Task: estimate the r2SCAN result for MgAl2O4 spinel in Fd-3m.
Answer: mean linear thermal expansivity at 1000 K 8.6 10⁻⁶/K and mean linear thermal expansivity at 1300 K 8.7 10⁻⁶/K

Q: What does r²SCAN+SOC give for tetragonal MgBeSn2P4 in I-4?
A: The n_i at 900 K is 1.5e+16 per cm³.

Q: What does r2SCAN give for triclinic NaErP2S6 in P-1?
A: The electron polaron coupling constant α is 2.61, the electron polaron binding energy E_p is 65 meV, the electron polaron mass is 1.8 m_e and the average longitudinal optical (LO) phonon energy is 24 meV.

Q: What does r²SCAN and r²SCAN+rVV10 give for trigonal SrCa2P2 in P-3m1?
A: The highest longitudinal-optic (LO) polar mode frequency is 341 1/cm.